DFT results

crystal  case  functional  remark  core-level Zr 3d5/2 binding energy (from the vacuum level of the adsorbate-free surface, calibrated to one measured line) [eV]
hydroxylated monoclinic ZrO2(-111), with 4.5 bridging OH per nm²  surface Zr atom (bonded to 7 O, and to O of the adsorbate; 1.2 Å below the adsorbate-free surface's top heavy atom) beside intact adsorbed RuCpEt(CO)2, coverage 0.75 per nm²  PBEsol ΔSCF on r2SCAN+rVV10 geometries  its lab check passed, but had no case like this; its calibration, in a metal, may not carry over; less sure for a transition metal in a compound  186.25